DFT results

optB86b-vdW run on C2H6N10S2 in P-1 finished: hole mass (harmonic mean over directions) = 1.584 m_e
GGA-PBEsol run on AsBrCl2Zn3 in Pm finished: hole mass (harmonic mean over directions) = 0.278 m_e